Computed values

## C40 niobium disilicide, -2.4% biaxial strain in the (0001) plane
GGA-PBEsol results
density of states within about 0.2 eV of the Fermi energy: 0.427 states/eV per atom
strain energy: 24.58 meV atom⁻¹
mean biaxial stress (tension positive): -11.41 GPa

## Ag$_2$CuSn [Pmm2]
PET-MAD-S 1.6 (machine-learned potential) results
remark: without LO-TO splitting
highest phonon wavenumber at q = 0 (without LO–TO splitting): 174 cm-1

## W2Mo2BP [P21], +0.5% uniaxial strain along [100]
r²SCAN results
V/N: 14.1 Å³/atom

## HfTi$_2$VO$_8$ [Pm], +0.8% uniaxial strain along [100]
HSEsol results
theoretical E$_g$: 2.72 eV

## ordered Zr$_{0.75}$Ti$_{0.25}$O$_2$ [C222], -2.25% biaxial strain in the (100) plane
r2SCANh results
theoretical E$_g$: 4.18 eV

## CuAl [Pm$\bar{3}$m]
r²SCAN results
density of states within about 0.2 eV of the Fermi energy: 0.290 states/eV per atom

## ThCu$_2$Sn$_2$ [P4/nmm]
r²SCAN results
lattice constant a: 4.441 Å
cell parameter along the c axis: 10.54 Å
D$_{calc}$: 9.533 g/cc
mean NN distance: 2.715 Å

## Cu$_3$In$_2$AlO$_6$ [C2/m], +4.5% uniaxial strain along [001], other dimensions held
PBEsol+D3 results
electron effective mass: 0.44 mₑ

## GdScO3 [Pnma], +1% biaxial strain in the (001) plane
LAK results
maximum local spin moment: 6.707 Bohr magnetons

## ordered Zn$_{0.5}$Cd$_{0.5}$Bi$_2$Se$_4$ [C2]
GGA-PBE results
hole effective mass (harmonic mean over directions): 0.384 mₑ

## ferroelectric LiTaO3 [R3c], -1.5% biaxial strain in the (0001) plane
PET-OMat-S (machine-learned potential) results
strain energy: 3.551 meV atom⁻¹
mean biaxial stress (tension positive): -3.548 GPa

## AgInS2 [I-42d], on the lattice of AgInSe2
MACE-MPA-0+D3(BJ) (machine-learned potential) results
remark: without LO-TO splitting
highest phonon wavenumber at q = 0 (without LO–TO splitting): 280 cm-1